{"formula": "Co3Pd", "sg": "P63/mmc", "xc": "DFT-r2SCAN", "Re εr at 633 nm wavelength": -15, "imaginary dielectric function ε2(633 nm)": 37}
{"formula": "WFe2Ni2", "sg": "C2/m, #12", "xc": "DFT-r2SCAN", "Re εr at 633 nm wavelength": 2.2, "imaginary dielectric function ε2(633 nm)": 30}
{"formula": "Mg2IrPt", "sg": "P4/mmm", "xc": "DFT-r2SCAN", "Re εr at 633 nm wavelength": -12, "imaginary dielectric function ε2(633 nm)": 16}
{"formula": "Ta3Rh3Pd2", "sg": "Pmmm", "xc": "DFT-r2SCAN", "Re εr at 633 nm wavelength": 0.34, "imaginary dielectric function ε2(633 nm)": 34}
{"formula": "La3Ge5", "sg": "Cmcm, #63", "xc": "DFT-r2SCAN", "Re εr at 633 nm wavelength": 7.7, "imaginary dielectric function ε2(633 nm)": 16}
{"formula": "TaV4Fe5", "sg": "P4/mmm, #123", "xc": "DFT-r2SCAN", "Re εr at 633 nm wavelength": 1.1, "imaginary dielectric function ε2(633 nm)": 18}
{"formula": "Sc2Al3", "sg": "Fdd2, #43", "xc": "DFT-r2SCAN", "Re εr at 633 nm wavelength": -5.5, "imaginary dielectric function ε2(633 nm)": 16}
{"formula": "Ni2Pt3Ag", "sg": "P4/mmm", "xc": "DFT-r2SCAN", "Re εr at 633 nm wavelength": -13, "imaginary dielectric function ε2(633 nm)": 22}
{"formula": "TlPbIrO4", "sg": "Imma", "xc": "DFT-r2SCAN", "Re εr at 633 nm wavelength": 3.1, "imaginary dielectric function ε2(633 nm)": 2.2}
{"formula": "NiIrCuSn", "sg": "F-43m, #216", "xc": "DFT-r2SCAN", "Re εr at 633 nm wavelength": -1.7, "imaginary dielectric function ε2(633 nm)": 12}
{"formula": "Sr2CuAu6Si", "sg": "R-3m, #166", "xc": "DFT-r2SCAN", "Re εr at 633 nm wavelength": -7.2, "imaginary dielectric function ε2(633 nm)": 12}
{"formula": "La2Rh2Zn", "sg": "C2/c, #15", "xc": "DFT-r2SCAN", "Re εr at 633 nm wavelength": 3.5, "imaginary dielectric function ε2(633 nm)": 20}
{"formula": "Sr3Pd2Ag3", "sg": "Cmcm, #63", "xc": "DFT-r2SCAN", "Re εr at 633 nm wavelength": -4.5, "imaginary dielectric function ε2(633 nm)": 12}
{"formula": "ScRhPtCu", "sg": "Pmmm, #47", "xc": "DFT-r2SCAN", "Re εr at 633 nm wavelength": 5.8, "imaginary dielectric function ε2(633 nm)": 30}
{"formula": "Fr2VI6", "sg": "R-3m, #166", "xc": "r2SCAN+U+rVV10", "Re εr at 633 nm wavelength": 3.7, "imaginary dielectric function ε2(633 nm)": 0.65}
{"formula": "Mg3Rh2Ga2", "sg": "R-3m, #166", "xc": "DFT-r2SCAN", "Re εr at 633 nm wavelength": 0.61, "imaginary dielectric function ε2(633 nm)": 14}